Computed values

crystal  space group  system  method  remark  formation energy E_f [eV]
RbLi2SbSe4  I-42m  neutral V_Sb defect, 64-atom cell, from the pure elements  PET-OMAD-S (machine-learned potential)  doubtful  1.4